RPBE//r2SCAN+rVV10 run on CuCl (bulk) [F-43m], etch reaction CuCl(s) + CH3SH(g) → Cu(SCH3)(g) + HCl(g) (remark: only r2SCAN+rVV10 has a lab check's verdict) finished: energy change of the overall reaction per etched atom = 1.63 eV
ωB97M-V//r2SCAN+rVV10 run on HfO2(-111) (monoclinic, fluorinated surface, 18.3 F/nm²), reaction Hf* + 4 F* + 2 CH3OH(g) → Hf vacancy + HfF2(OCH3)2(g) + 2 HF(g) at a top Hf atom (originally bonded to 6 F; already out on the surface, 6.3 Å from its lattice site), 1.31 nm² supercell with the surface rebuilt (remark: r2SCAN+rVV10 missed its lab check on which materials etch; the surface has many rebuilt forms, and lower ones may exist; the surface is metastable, as it has a lower form) finished: energy change of the overall reaction per etched atom = 3.34 eV